DFT results

At the transition-state theory on r²SCAN+rVV10 (no better than guessing on published processes) level, the initial uptake of (cyclopentadienyl)tris(dimethylamido)hafnium with no inhibitor on W(110), with half a layer of O in threefold hollows (2×1) versus amorphous SiO2 with 4.1 OH per nm² (precursor at 10 Pa) (remark: this method missed its lab check on sticking probabilities; first steps on ideal surfaces, not a film's selectivity; one patch of a glass that a learned potential made; the slab has a lower form; this approach missed its lab check on selectivity; uptake on O-covered W may be too high) shows a log10 of the uptake rate on O-covered W over that on SiO2 (150 °C) of 0.0.